(0001)-oriented β-Si3N4 with 6.0 NH2 and 6.0 NH surface species per nm², band of the antisymmetric N-H stretch of weakly hydrogen-bonded NH2 bonded to Hf and Si (the lower in wavenumber of 2 such; one mode per cell) at the reacting site after the step N-HfCl2(NH2)* + NH3 → N-HfCl(NH2)2* + HCl (earlier: HfCl4 binds at N-H and loses Cl as HCl, then NH3 replaces the grafted group's Cl with NH2, releasing HCl), computational cell 1.5 nm² in area
functional: PBEsol
remark: not checked against measurements; the product may have lower forms
infrared intensity (per cell, field normal to the surface): 16 km/mol

amorphous In-Ga-Zn-O (In:Ga:Zn = 2:1:1), Zn atom (bonded to 4 O; 3.98 Å from the defect) at an O vacancy with one H 2.9 Å away (charge -1; as H on metal; the missing O was bonded to 2 In, 1 Ga and 1 Zn; the metals nearest to the vacant site are Ga at 1.6 Å, In at 1.9 Å, Zn at 2.3 Å, In at 2.3 Å and Zn at 3.0 Å)
functional: r2SCAN
remark: not checked against measurements; a learned potential made the glass; it may ionize in a larger cell; metals trap two of the electrons, and in HSE06 such forms are almost never as stable as charge +1; without the cell's charged background, about 0.2 eV higher per unit of positive charge; with the core hole its sign may differ
initial-state Zn 1s binding-energy shift (relative to its element's mean in the defect-free film): -0.19 eV
initial-state Zn 1s binding-energy shift (relative to the same atom without the defect): 0.02 eV

α-cristobalite SiO2(101) with a single-silanol density of 4.9 nm⁻², band of the symmetric In-C stretch of CH3 bonded to In (one mode per cell) at the reacting site after the step Hf-O-H* + InMe3 → Hf-O-InMe2* + CH4 (earlier: HfCl4 binds at O-H and loses Cl as HCl, then H2O replaces the grafted group's Cl with OH, releasing HCl (three times)), computational cell 1.6 nm² in area
functional: PBEsol
remark: such values missed their lab check in r2SCAN+rVV10; noisy force constants; the product may have lower forms
harmonic wavenumber: 478 cm-1

wurtzite GaN in P63mc, Mn on Ga's site next to interstitial Be, charge +2, Cs symmetry, local vibrational mode: the 5th highest of 7, in a phonon gap
functional: r2SCAN
remark: its lab check passed, but had no case like this
harmonic wavenumber: 487 cm-1

decomposition of chemisorbed or physisorbed PH2 to surface-bound PH and H on Co/Si-terminated CoSi2(110)
functional: optB88-vdW//rev-vdW-DF2
remark: not checked against measurements
reaction energy (each species adsorbed separately): 0.05 eV

amorphous In-Ga-Zn-O (In:Ga:Zn = 3:1:1), O atom (bonded to 3 In and 1 Ga; 2.88 Å from the defect) at an O vacancy (charge 0; the missing O was bonded to 3 In; nearest metals In at 1.7 Å, In at 1.9 Å, In at 2.0 Å, In at 3.6 Å and Zn at 3.7 Å)
functional: r2SCAN
remark: not checked against measurements; a learned potential made the glass; with the core hole its sign may differ
initial-state O 1s binding-energy shift (relative to its element's mean in the defect-free film): 0.38 eV
initial-state O 1s binding-energy shift (relative to the same atom without the defect): 0.17 eV

a Si dangling bond (backed by three O) with As in place of the Si near the interface of SiO2 on Si0.75Ge0.25(110) strained to Si, 4.3 Å into the amorphous SiO2 from interface 2
functional: r2SCAN
remark: one site in one model; not checked against measurements
passivation reaction energy (negative if exothermic) exchanging atoms with grey As and Si (Fermi level at mid-gap of Si0.75Ge0.25): 1.87 eV

a-HfSiO4, reaction Hf-O + H2S → Hf-SH + H-O of one molecule with one Hf-O bond, attack on Hf bonded to 6 O, cleaving one typical 2.02 Å bond to O that links 3 Hf, at 113° and 147° to that bond
functional: r²SCAN+rVV10
remark: a learned potential made the glass; other bonds change too; includes a lasting rearrangement of the glass
zero-point correction to the energy of the molecule beside the bond before it reacts (relative to the free gas and the empty glass): 0.13 eV

AuAl2 (gold dialuminide) in No. 225, freestanding [110]-oriented nanowire, 1.07 nm in diameter,, 21 atoms per unit cell, composition Al14Au7, T = 300 K, transport along the wire axis
functional: RPBE on rescaled r²SCAN geometries
remark: not checked against measurements; partly reconstructed from the ideal cut
ballistic conductance (Fermi level shifted by -0.2 eV): 8.51 G₀
ballistic conductance (Fermi level shifted by -0.1 eV): 7.51 G₀
ballistic conductance (Fermi level shifted by +0.1 eV): 6.94 G₀
ballistic conductance (Fermi level shifted by +0.2 eV): 7.14 G₀

the gas-phase oxidative addition Ru(tmm)(CO)2 + SiH4 → RuH(SiH3)(tmm)(CO)2, tmm: trimethylenemethane
functional: PW6B95-D3(BJ)//ωB97X-D3(BJ)
remark: the same calculation in ωB97M-V missed its lab check on transition metals' reaction enthalpies; a species has a lower, rearranged form; the bond is only partly broken in the product
reaction enthalpy at 298 K: -101.9 kJ/mol

Na on Ti's site in amorphous Ru50Ti50, mean over sites
functional: PBEsol on r²SCAN geometries
remark: not checked against measurements; a learned potential made the glass; only 1 site gave a value
substitution energy (against bulk Na and bulk Ti): 3.36 eV

(2×1) Si0.5Ge0.5(100) with one chlorine atom chemisorbed on each atom of the surface dimers, etch step (*Si)2(*SiCl)GeCl + HCl(g) → (*Si)(*SiCl)GeCl2 + *SiH (HCl breaking the Ge-Si back bond), attack on the 2.41 Å bond of the Ge with pre-reaction bonds to Cl (2.16 Å) and Si (2.40, 2.41, 2.46 Å), in a cell of 1.22 nm²
functional: r²SCAN+rVV10
remark: one random arrangement of the alloy
change in the cell's outward dipole (at the transition state, from the surface before the step): 0.00 e Å
Hirshfeld charge of the reacting Si atom (at the transition state): -0.04 e
Hirshfeld charge of the reacting Ge atom (at the transition state): 0.17 e
Hirshfeld charge of the reacting Cl atom (at the transition state): -0.01 e
Hirshfeld charge of the reacting H atom (at the transition state): 0.01 e
change in the cell's outward dipole (with the products adsorbed, from the surface before the step): -0.04 e Å

cubic diindium trioxide, F(O)–Vac(In), on In bonded to 6 O at 2.19 Å on average, magnetization 1 μB per cell at charge +1 and 0 μB per cell at charge 0
functional: DD-r²SCAN
remark: one charge is never the lowest (negative U)
transition level above valence band (+1/0): 2.33 eV
transition level below conduction band (+1/0): 1.19 eV

single O atom inserted into amorphous Ru80P20, mean across simulation boxes, uncorrected for zero-point motion
functional: r2SCAN
remark: not checked against measurements; for H in metallic glasses such barriers are mostly above the measured ones; a learned potential made the glass
activation energy of permeation (per atom, from triplet O2 gas): 0.76 eV

hydroxylated α-Al2O3(0001) surface with 15.3 bridging OH groups per nm², In atom (bonded to 6 O, and to O of the surface) of intact adsorbed In(acac)3, coverage 0.73 × 10¹⁴ cm⁻²
functional: r²SCAN+rVV10
shortest bond length In-O: 2.14 Å
longest bond length In-O: 2.36 Å
bond length In-O (to the surface): 2.22 Å
height above the adsorbate-free surface's top heavy atom: 2.4 Å

Cu2O in Pn-3m, interstitial Ag
functional: r2SCAN
remark: this charge state isn't settled
Bader charge of the Ag atom (defect charge 0): 0.04 e

bare GaAs(110) surface, band of the symmetric C-H stretch of CH3 bonded to N (2 modes per cell) at the reacting site after the step SiMe3(NMe2) → SiMe3* + NMe2*, computational cell 1.4 nm² in area
functional: rev-vdW-DF2
remark: the product may have lower forms
harmonic wavenumber (intensity-weighted mean): 2835 cm-1

wurtzite ZnO with Na on 4.17% of the cation sites and Y on 4.17% of the cation sites, stress-free, one quasi-random Zn44Na2Y2O48 cell, uniform polarization reversal through the layered hexagonal structure
functional: r2SCAN
remark: not checked against measurements
switching barrier: 95.2 meV per formula unit
energy of the reversed state relative to the start, with the dopants left in place: 4.1 meV per formula unit
spontaneous polarization (half the charge switched along c): 79.7 μC/cm²

the reaction (CH3)2NNH2* → CH3N(CH2)NH2* + H* on Mo(110) precovered with 10.7 NH per nm², 1.12 nm² cell
functional: RPBE//rev-vdW-DF2
activation barrier from the adsorbed reactant: 1.80 eV
energy of the transition state relative to the gas-phase reactant: 1.80 eV

baddeleyite-type hafnium(IV) oxide, C(O)–Cu(i), charge 0, spin 1/2, on the O site with 4 Hf at a mean 2.20 Å, about C1 symmetry, nucleus: Cu with 1 C at 1.87 Å, 2 O at 1.91 to 1.98 Å and 3 Hf at 2.59 to 2.72 Å, part of the defect, 1.87 Å from the atom with the most spin
functional: DD-PBE0 on HSE06 geometries
remark: transition-metal guests' couplings missed their lab check; the orbital term is left out, and may be large
axial ⁶³Cu hyperfine coupling b (A∥ = a + 2b): -48.4 MHz

zincblende zinc monoselenide, vacancy on the Se sublattice, [defect] = 1×10²⁰ cm⁻³, q = +2, ignoring scattering from mobile carriers
functional: r²SCAN + T-matrix and Boltzmann transport
remark: this method missed its lab check on dopants that give free carriers; the defect's scattering is probably a little low; a lower structure may have been missed; this charge state may not be the stable one
lattice thermal conductivity at 300 K (free paths limited by boundaries to 20 nm): 2.89 W/(m K)
lattice thermal conductivity at 300 K (free paths limited by boundaries to 100 nm): 4.68 W/(m K)
lattice thermal conductivity at 300 K (free paths limited by boundaries to 1000 nm): 6.98 W/(m K)

the reaction N(CH3)2* → CH3NCH2* + H* on Al/Cu-terminated θ-CuAl2(101)
functional: optB88-vdW//rev-vdW-DF2
remark: not checked against measurements
reaction energy (each species adsorbed separately): 0.47 eV

Pt (platinum) in No. 225, open ledge with line direction [11-2] on the (111)-oriented surface, obtained from the unreconstructed stepped (465) surface with single-layer steps and 13.8 Å terraces
functional: r²SCAN+rVV10 on rescaled PBEsol geometries
remark: run without spin, though a magnetic state lies lower; such dipoles came out smaller than the few measured ones
step dipole moment per period (positive if it lowers the work function): 0.302 D

amorphous Ga-Zn oxide (Ga:Zn = 2:1), Zn atom (bonded to 5 O; to 4 O without the defect; 2.64 Å from the defect) at interstitial H (charge +1; as a hydroxyl; nearest metals Zn at 2.4 Å, Ga at 2.4 Å, Ga at 2.5 Å, Zn at 2.6 Å and Ga at 2.7 Å)
functional: HSE06 on r²SCAN geometries
remark: such values missed their lab check; a learned potential made the glass
quadrupole coupling C_Q of ⁶⁷Zn: -29.4 MHz

H interstitial in amorphous In-Sn-O (In:Sn = 5:1), averaged over sites, Fermi level at EC, chemical potential from ½H2
functional: HSE06 (relaxed in HSE06)
remark: a learned potential made the glass; not checked against measurements; some of its traps are shallow in r2SCAN, and may ionise in a larger cell
formation energy (charge -1): 1.00 eV

TaSi2 (tantalum disilicide) in No. 180, phosphorus trapped by the silicon vacancy, phosphorus with 5 Ta and 7 Si in its coordination shell
functional: RPBE on rescaled r²SCAN geometries
remark: not checked against measurements
binding energy of interstitial P to the vacancy (positive if they attract, without zero-point energy): 5.72 eV
binding energy of interstitial P to the vacancy (positive if they attract, with zero-point energy from r2SCAN): 5.74 eV

a-GeSe, reaction Ge-Ge + H2S → Ge-SH + H-Ge of one molecule with one Ge-Ge bond, mean value for 3 representative bonds
functional: r²SCAN on r²SCAN+rVV10 geometries
remark: barely checked against measurements; a learned potential made the glass; probably about 0.2 eV too low, to judge by coupled cluster on molecules; many such bonds gave no path; at some sites the attacked bond doesn't fully break; at some sites it includes a lasting rearrangement of the glass
transition-state energy (relative to the free gas and the empty glass): 1.95 eV

loss of one H atom from adsorbed CH3CH(CH3)OH to the Rh(111) surface, leaving CH3C(CH3)OH* and H*, at a fluorine precoverage of 9.9 atoms per nm², slab area 1.01 × 10⁻¹⁴ cm² per cell
functional: harmonic transition-state theory on RPBE//rev-vdW-DF2
remark: the barrier may be too high, as the path starts above the reactants' lowest state; any barrier to entering the layer is left out; only an estimate, as no saddle converged; may be too fast, as any rise to the separated fragments isn't counted
log10 of the reaction probability per collision from the gas (300 °C, if the layer doesn't block it): -15.2

the reaction Ti(N(CH3)2)3(Cp)* → Ti(CH3NCH2)(N(CH3)2)2(Cp)* + H* on Si-terminated C54-TiSi2(111) precovered with 8.8 Cl per nm², 1.82 nm² cell
functional: optB88-vdW//rev-vdW-DF2
remark: the same calculation in rev-vdW-DF2 missed its lab check on clean surfaces' barriers; the surface itself rearranges; counts from the reactant's rearranged layer; may include a further rebuilding of the surface; any barrier to entering the layer is left out; only an estimate, as no saddle converged
energy of the transition state relative to the gas-phase reactant: -0.67 eV

Ta(CH3)2(NH)Cl2* dissociation into Ta(CH3)(NH)Cl2* + CH3* on the nitrogen-terminated (10-11) surface of ε-TaN
functional: rev-vdW-DF2
zero-point correction to the forward barrier: -0.05 eV

adsorbate-free wurtzite-type ZnO(10-10), O atom (in ClMoO2; bonded to Mo, and to Zn of the surface) of reacted MoO2Cl2 (split into ClMoO2 (on O and Zn) and Cl (on Zn)), coverage 0.75 × 10¹⁴ cm⁻²
functional: PBEsol ΔSCF on r²SCAN+rVV10 geometries
remark: not checked against measurements; other products may be lower
core-level O 1s binding-energy shift (relative to O bonded to Mo in gaseous MoO2Cl2): -2.82 eV

single S adatom on the Ni(100) surface
functional: RPBE
remark: not checked against measurements
adsorption energy from the free atom (negative if bound): -5.408 eV